Calculated properties

tantalum disilicide (P6222), Cl diffusing interstitially, along the fastest axis, parallel to the (001) plane, HCl and H2 partial pressures of 1 bar each, dilute-solution approximation, compound formation neglected | RPBE + harmonic transition-state theory on rescaled r2SCAN geometries and vibrations (remark: not checked against measurements; one saddle of the network is mostly a move of host atoms, with an assumed prefactor) | log10 of the permeability in atoms/(m s) (100 °C) -96.6 | log10 of the permeability in atoms/(m s) (400 °C) -45.9 | log10 of the permeability in atoms/(m s) (800 °C) -22.3
the reactant complex of the gas-phase ligand exchange GeH2Cl2 + AlH3 → GeH3Cl + AlH2Cl, singlet | ωB97M-V//ωB97X-D3(BJ) (remark: not checked against measurements) | enthalpy at 298 K relative to the separated reactants -41.5 kJ/mol
amorphous Al2O3 on amorphous InGaZnO4, added F atom (bonded to 1 Al at 1.76 Å and 1 In at 2.34 Å with an angle of 121°; 0.7 Å into the amorphous InGaZnO4 from the interface) at an O vacancy with added H and F (charge +2; 0.6 Å into the amorphous InGaZnO4 from the interface) in a stack | r2SCAN ΔSCF on HSE06 geometries (remark: atoms' shifts narrowly missed their lab check; one small model of the interface; includes a wider rearrangement of the stack; an unsure alignment) | core-level F 1s binding energy (from the valence band maximum of amorphous InGaZnO4, calibrated to one measured line) 684.40 eV
clean (010) face of orthorhombic NiSi (Pnma, shortest axis b), Hf atom (bonded to 4 I, and to 3 Si and 4 Ni of the surface) of intact adsorbed HfI4, areal coverage of 0.89 per square nanometer | PBEsol ΔSCF on r2SCAN+rVV10 geometries (remark: its lab check passed, but had no case like this; the thin slab distorts; the surface is metastable, as it has a lower form; partly dissociated, with a bond stretched by over 18%; its calibration, in a metal, may not carry over; at best metastable, as a reacted form is lower; less sure for a transition metal in a compound) | core-level Hf 4f7/2 binding energy (from the Fermi level, calibrated to one measured line) 15.27 eV
Si dangling bond back-bonded to three Si atoms near the HfSiO4/Si(001) interface, 0.6 Å into the Si from interface 1, the upper (001) face of Si against HfSiO4, total charge +1, reaction: Si-H + H in a bond of the channel → bare Si + H2 | r2SCAN + harmonic transition-state theory (remark: one path at one site in one model; the H2 is bound to the site; the reactants have a lower arrangement; only H's modes are counted; no tunnelling; the same calculation in HSE06 missed its lab check) | kinetic isotope effect on the forward rate, hydrogen over deuterium (at 125 °C) 2.1 | kinetic isotope effect on the forward rate, hydrogen over deuterium (at 400 °C) 1.7
interstitial O near the interface of amorphous HfO2 on amorphous InGaZn4O7, 1.6 Å into the amorphous HfO2 from interface 2, bonded to 1 O at charge +2, bonded to 1 Hf + 1 In + 2 Zn at charge -2, Fermi level at the VBM of amorphous InGaZn4O7, against O2 molecules | HISS (remark: one site in one model; not checked against measurements) | formation energy (charge 0) 0.97 eV
amorphous HfO2 on amorphous In3GaZn2O8, O atom (bonded to 2 Zn at 1.97 to 2.04 Å, 1 Hf at 2.09 Å and 1 In at 2.17 Å; 2.1 Å from the defect's centre; 1.2 Å into the amorphous In3GaZn2O8 from the interface) at an O vacancy with added NH (charge +6; 0.7 Å into the amorphous In3GaZn2O8 from the interface) in a stack | r2SCAN ΔSCF on HSE06 geometries (remark: atoms' shifts narrowly missed their lab check; one small model of the interface; includes a wider rearrangement of the stack; atoms move off their sites; the passivant doesn't stay bonded at the defect; a lower structure may be missing) | core-level O 1s binding-energy shift (relative to the same atom without the defect) 0.83 eV
gas-phase dissociative ionization e⁻ + La(SiMe3)Cl2 → La(SiMe3)Cl⁺ (rearranged) + Cl + 2 e⁻ | CCSD(T)//ωB97X-D3(BJ) (remark: not checked against measurements) | thermochemical threshold energy at 0 K 10.61 eV